DFT results

formula	space group	theory	V/N [Å³ per atom]
Sr2Bi2CuO6	Cccm	r2SCAN+rVV10	15.6